## clean copper (110) surface, ordered monolayer of the amine C10H6F17N (R-NH2 → RNH2*, R = 1H,1H,2H,2H-perfluorodecyl), 1-molecule cell, 2.79 molecules/nm²
optB88-vdW on rev-vdW-DF2 geometries results
remark: not checked against measurements; noisy by about 0.05 eV
work function of the uncoated surface: 4.76 eV

## bare θ-TaN(0001), ending in Ta, ordered monolayer of the thiol C8H18S (R-SH → RS* + ½ H2, R = octyl), 5.38 molecules per nm², 2 per cell
optB88-vdW on rev-vdW-DF2 geometries results
remark: not checked against measurements; noisy by about 0.05 eV
work function of the uncoated surface: 5.27 eV

## clean (110) facet of NiAl, ordered monolayer of the phosphonic acid C4H11O3P (R-PO(OH)2 → RPO3H* + ½ H2, R = butyl), 1-molecule cell, 4.33 molecules/nm²
optB88-vdW on rev-vdW-DF2 geometries results
remark: not checked against measurements; noisy by about 0.05 eV
work function of the uncoated surface: 4.91 eV

## clean iridium (111) surface, ordered monolayer of the alkyne C12H5F17 (R-C≡CH → RCC* + ½ H2, R = 1H,1H,2H,2H-perfluorodecyl), 2-molecule cell, 3.14 molecules/nm²
r2SCAN+rVV10 on rev-vdW-DF2 geometries results
remark: not checked against measurements
work function of the uncoated surface: 5.65 eV

## clean tantalum (110) surface, ordered monolayer of the phosphonic acid C4H11O3P (R-PO(OH)2 → RPO3* + H2, R = butyl), 2-molecule cell, 3.72 molecules/nm²
optB88-vdW on rev-vdW-DF2 geometries results
remark: not checked against measurements; noisy by about 0.05 eV
work function of the uncoated surface: 4.99 eV

## bare Al(111), ordered monolayer of the phosphonic acid C12H27O3P (R-PO(OH)2 → RPO3* + H2, R = dodecyl), 4.15 molecules per nm², 2 per cell
BEEF-vdW on rev-vdW-DF2 geometries results
remark: not checked against measurements
work function of the uncoated surface: 4.27 eV

## clean silver (111) surface, ordered monolayer of the thiol C12H23F3S (R-SH → RS* + ½ H2, R = 12,12,12-trifluorododecyl), 1-molecule cell, 4.63 molecules/nm²
r2SCAN+rVV10 on rev-vdW-DF2 geometries results
remark: not checked against measurements
work function of the uncoated surface: 4.53 eV

## clean (110) facet of RuAl, ordered monolayer of the thiol C6H6S (R-SH → RS* + ½ H2, R = phenyl), 2-molecule cell, 3.99 molecules/nm²
BEEF-vdW on rev-vdW-DF2 geometries results
remark: not checked against measurements; r2SCAN+rVV10's magnetism here may be an artefact
work function of the uncoated surface: 4.91 eV

## bare CoSi2(111), ending in a Si-Co-Si trilayer, ordered monolayer of the amine C8H19N (R-NH2 → RNH2*, R = octyl), 2-molecule cell, 5.47 molecules/nm²
BEEF-vdW on rev-vdW-DF2 geometries results
remark: not checked against measurements
work function of the uncoated surface: 5.36 eV

## clean ruthenium (10-10) surface, ordered monolayer of the thiol C8H18S (R-SH → RS* + ½ H2, R = octyl), 1-molecule cell, 4.36 molecules/nm²
optB88-vdW on rev-vdW-DF2 geometries results
remark: not checked against measurements; noisy by about 0.05 eV
work function of the uncoated surface: 5.04 eV

## clean tungsten (110) surface, ordered monolayer of C6H6O (R-OH → RO* + ½ H2, R = phenyl), 2-molecule cell, 4.04 molecules/nm²
r2SCAN+rVV10 on rev-vdW-DF2 geometries results
remark: not checked against measurements
work function of the uncoated surface: 5.01 eV

## clean titanium (0001) surface, ordered monolayer of the carboxylic acid C7H6O2 (R-COOH → RCOO* + ½ H2, R = phenyl), 1-molecule cell, 3.37 molecules/nm²
r2SCAN+rVV10 on rev-vdW-DF2 geometries results
remark: not checked against measurements; r2SCAN+rVV10's magnetism here may be an artefact
work function of the uncoated surface: 4.62 eV